Computed values

We ran PBEsol + Boltzmann transport on bcc W(110) with 15.8 × 10¹⁴ atoms/cm² of randomly deposited O after a post-deposition anneal (mean over 2 configurations, 114 Å² surface unit cell) (remark: the same calculation in r2SCAN missed its lab check) and found that its diffuse scattering fraction 1 - p (0 for specular scattering) is 0.525, its dρ/d(1/t) per surface in the thick-film limit, averaged over transport directions is 7.05 μΩ cm nm, its dρ/d(1/t) per surface in the thick-film limit, J ∥ [001] is 8.97 μΩ cm nm and its dρ/d(1/t) per surface in the thick-film limit, J ∥ [1-10] is 5.12 μΩ cm nm.

When Si-terminated fluorite CoSi2(111) under a thin melt-quenched SiC layer (44 atoms/nm² layer, mean of 2 samples, as-cut d_12 = 0.77 Å from top layer to next (Co) layer, surface cell 147 Å²) is calculated with r²SCAN + Boltzmann transport (remark: this method missed its lab check on pure metals; a learned potential made the layer), the diffuse scattering fraction 1 - p (0 for specular scattering) is 0.833 and the slope of film resistivity versus inverse thickness per surface, thick-film limit is 15.73 μΩ cm nm.